rev-vdW-DF2 run on elementary step Al(C2H5)3F* → Al(C2H5)2F* + C2H5* on the Al-terminated D0₂₃-ZrAl3(110) slab finished: d(Al–C) at the transition state for the bond being cleaved = 3.85 Å, absolute value of the transition-state imaginary frequency, frozen slab = 49 1/cm, net QTAIM charge on the adsorbate in the transition state = -0.89 e, ΔE_ZPE‡ for the forward reaction = 0.01 eV
rev-vdW-DF2 run on ligand dissociation step *Al(CH3CH(CH2)CH3)3 → *Al(CH3CH(CH2)CH3)2 + *CH3CH(CH2)CH3 over the Al–Ru-terminated RuAl (110) facet finished: d(Al–C) at the transition state for the bond being cleaved = 3.21 Å, absolute value of the transition-state imaginary frequency, frozen slab = 103 1/cm, net QTAIM charge on the adsorbate in the transition state = 0.27 e, ΔE_ZPE‡ for the forward reaction = -0.06 eV
rev-vdW-DF2 run on reaction Al(C2H5)(dmap)* → Al(dmap)* + C2H5* on Al-terminated Ni2Al3(10-11), dmap: 1-dimethylamino-2-propoxide finished: d(Al–C) at the transition state for the bond being cleaved = 2.77 Å, absolute value of the transition-state imaginary frequency, frozen slab = 74 1/cm, net QTAIM charge on the adsorbate in the transition state = -0.95 e, ΔE_ZPE‡ for the forward reaction = -0.04 eV
rev-vdW-DF2 run on the reaction Al(CH3)2* → Al(CH3)* + CH3* on Al/Cu-terminated η2-CuAl(001) (axes b < c < a) finished: d(Al–C) at the transition state for the bond being cleaved = 3.56 Å, absolute value of the transition-state imaginary frequency, frozen slab = 54 1/cm, ΔE_ZPE‡ for the forward reaction = -0.01 eV
rev-vdW-DF2 run on the reaction Al(CH3CH(CH2)CH3)* + H* → Al* + CH3CH(CH3)CH3* on Al/Cu-terminated θ-CuAl2(101) finished: d(Al–C) at the transition state for the bond being cleaved = 2.19 Å, C–H distance in the transition state, forming bond = 1.56 Å, absolute value of the transition-state imaginary frequency, frozen slab = 1301 1/cm, net QTAIM charge on the adsorbate in the transition state = 0.08 e, ΔE_ZPE‡ for the forward reaction = -0.04 eV